Simulation summary

At the DFT-r2SCAN level, rhombohedral NbP6O12 (space group R-3, #148) shows a near-Fermi-level density of states (DOS, window half-width ≈ 0.4 eV) of 0.270 states/eV per atom.
At the DFT-HSE06 level, monoclinic sodium cyanide (space group Cc, #9) (pressurized to 0.5 GPa) shows a V/N of 16 A^3/atom.
At the DFT-HSE06 level, monoclinic MnGeO4 (space group C2/m, #12) (remark: doubtful) shows a hole effective mass (harmonic mean over directions) of 2.248 m₀.
At the PBEsol+DMFT level, Ag2MnSeO6 (space group R3) (on the lattice of Ag2MnTeO6) shows a highest long-lived on-site d-electron moment in the paramagnetic (PM) phase of 3.004 μB and a max. d-shell μ_inst of 3.198 μB.